Calculated properties

According to LAK on r2SCAN geometries, a Zn atom (bonded to 5 O; to 4 O without the defect; 3.44 Å from the defect) at interstitial H (charge +1; as a hydroxyl; nearest metals Ga at 2.4 Å, Zn at 2.6 Å, Ga at 2.6 Å, Ga at 3.1 Å and Zn at 3.1 Å) in amorphous InGaZnO4 (remark: such values missed their lab check; a learned potential made the glass) has a ⁶⁷Zn NQCC (C_Q) of 35.0 MHz.